DFT results

| Compound | Case | Functional | Remark | E_des of the etch product [eV] |
|---|---|---|---|---|
| (011̄2) surface of α-AlF₃ at its pentacoordinate site | reaction Al(SCH3)3* → Al vacancy + Al(SCH3)3(g) at a top Al atom (originally bonded to 5 F), lateral cell area of 1.92 nm² | ωB97M-V//r2SCAN+rVV10 | not checked against measurements; a state may be metastable | 3.90 |
| rutile SnO₂(110) fluorinated to a coverage of 9.3 F atoms/nm² | reaction Sn(CF3COO)* + 3 F* → Sn vacancy + SnF3(CF3COO)(g) at a top Sn atom (originally bonded to 5 O and 1 F), lateral cell area of 1.29 nm² | rev-vdW-DF2//r2SCAN+rVV10 | not checked against measurements; sensitive to the slab's thickness | 4.55 |